crystal; symmetry; theory; result
Ba4InO2; No. 46; r2SCAN+rVV10; "principal EFG component Vzz at the In site 10.8 ×10²¹ V/m²; ηQ(In) 0.52; unsigned quadrupole coupling constant (QCC) of In 202 MHz; highest pure quadrupole resonance frequency of indium 32.8 MHz"
cadmium hydroxide chloride; No. 186; r2SCAN+rVV10; "principal EFG component Vzz at the Cd site 8.34 ×10²¹ V/m²; ηQ(Cd) 0.00; principal EFG component Vzz at the O site 9.29 ×10²¹ V/m²; ηQ(O) 0.00; unsigned quadrupole coupling constant (QCC) of O 5.75 MHz; highest pure quadrupole resonance frequency of oxygen 1.72 MHz"
Ba6In2NF; No. 225; r2SCAN+rVV10; principal EFG component Vzz at the F site 0.00 ×10²¹ V/m²
Cu2Sn; No. 129; r2SCAN; "principal EFG component Vzz at the Sn site -5.15 ×10²¹ V/m²; ηQ(Sn) 0.00"
GdYO3; Pnma; r2SCAN; "principal EFG component Vzz at the Gd site -23.0 ×10²¹ V/m²; ηQ(Gd) 0.81; unsigned quadrupole coupling constant (QCC) of Gd 707 MHz; highest pure quadrupole resonance frequency of gadolinium 391 MHz; principal EFG component Vzz at the Y site 7.37 ×10²¹ V/m²; ηQ(Y) 0.54"
Ba3Sr4(BO3)3F5; No. 186; r2SCAN; "principal EFG component Vzz at the Ba site 9.34 ×10²¹ V/m²; ηQ(Ba) 0.13; unsigned quadrupole coupling constant (QCC) of Ba 53.3 MHz; highest pure quadrupole resonance frequency of barium 26.7 MHz; principal EFG component Vzz at the B site 2.59 ×10²¹ V/m²; ηQ(B) 0.03"
Rh2TeSeBr2; No. 8; r2SCAN+rVV10; "principal EFG component Vzz at the Te site -16.9 ×10²¹ V/m²; ηQ(Te) 0.61; principal EFG component Vzz at the Se site -9.39 ×10²¹ V/m²; ηQ(Se) 0.82"
SrCuMnSe3; P21/m; r2SCAN; "principal EFG component Vzz at the Sr site 1.76 ×10²¹ V/m²; ηQ(Sr) 0.28; unsigned quadrupole coupling constant (QCC) of Sr 12.9 MHz; highest pure quadrupole resonance frequency of strontium 2.14 MHz; principal EFG component Vzz at the Cu site -1.75 ×10²¹ V/m²; ηQ(Cu) 0.75"
Cs3Ag2LaF9; P-3m1; r2SCAN; "principal EFG component Vzz at the Ag site -0.47 ×10²¹ V/m²; ηQ(Ag) 0.00; principal EFG component Vzz at the La site -4.40 ×10²¹ V/m²; ηQ(La) 0.00; unsigned quadrupole coupling constant (QCC) of La 21.9 MHz; highest pure quadrupole resonance frequency of lanthanum 4.70 MHz"
barium zinc divanadate; No. 14; r2SCAN; "principal EFG component Vzz at the Ba site 10.2 ×10²¹ V/m²; ηQ(Ba) 0.59; unsigned quadrupole coupling constant (QCC) of Ba 58.3 MHz; highest pure quadrupole resonance frequency of barium 30.8 MHz; principal EFG component Vzz at the Zn site -5.48 ×10²¹ V/m²; ηQ(Zn) 0.95"
Li2MoO3(TeO3); No. 14; r2SCAN; "principal EFG component Vzz at the Mo site 9.57 ×10²¹ V/m²; ηQ(Mo) 0.65; unsigned quadrupole coupling constant (QCC) of Mo 5.09 MHz; highest pure quadrupole resonance frequency of molybdenum 1.43 MHz; principal EFG component Vzz at the Te site -49.6 ×10²¹ V/m²; ηQ(Te) 0.33"
CaCr6Ge6; No. 38; r2SCAN; "principal EFG component Vzz at the Ca site 0.42 ×10²¹ V/m²; ηQ(Ca) 0.32; unsigned quadrupole coupling constant (QCC) of Ca 0.413 MHz; highest pure quadrupole resonance frequency of calcium 0.088 MHz"
AgVF5; No. 15; r2SCAN+U; "principal EFG component Vzz at the Ag site -2.48 ×10²¹ V/m²; ηQ(Ag) 0.01; principal EFG component Vzz at the V site -6.92 ×10²¹ V/m²; ηQ(V) 0.04; unsigned quadrupole coupling constant (QCC) of V 8.70 MHz; highest pure quadrupole resonance frequency of vanadium 1.86 MHz"
ScAg3; No. 223; r2SCAN; "principal EFG component Vzz at the Sc site 0.00 ×10²¹ V/m²; principal EFG component Vzz at the Ag site -6.77 ×10²¹ V/m²; ηQ(Ag) 0.00"
Sc4SnAsTe2; No. 10; r2SCAN; "principal EFG component Vzz at the Sn site -1.72 ×10²¹ V/m²; ηQ(Sn) 0.12; principal EFG component Vzz at the As site -0.56 ×10²¹ V/m²; ηQ(As) 0.50; unsigned quadrupole coupling constant (QCC) of As 4.24 MHz; highest pure quadrupole resonance frequency of arsenic 2.21 MHz"
Sr2ZnRhO5; Cmc21; r2SCAN; "principal EFG component Vzz at the Zn site 15.0 ×10²¹ V/m²; ηQ(Zn) 0.13; unsigned quadrupole coupling constant (QCC) of Zn 44.2 MHz; highest pure quadrupole resonance frequency of zinc 13.2 MHz; principal EFG component Vzz at the Rh site 8.63 ×10²¹ V/m²; ηQ(Rh) 0.99"